Computed values

According to r2SCAN, an O atom (bonded to 2 In, 1 Ga and 1 Zn; 2.90 Å from the defect) at interstitial H (charge -1; as H on metal; nearest metals Zn at 1.7 Å, In at 1.8 Å, Ga at 2.9 Å, Zn at 3.0 Å and In at 3.2 Å) in amorphous InGaZnO4 (remark: not checked against measurements; a learned potential made the glass; usually not the lowest form at this charge; includes a lasting rearrangement of the glass; without the cell's charged background, about 0.2 eV higher per unit of positive charge; with the core hole its sign may differ) has an initial-state O 1s core-level binding energy shift relative to the O average in the defect-free film of 0.30 eV and an initial-state ΔBE(O 1s) vs. the same atom without the defect of 0.37 eV.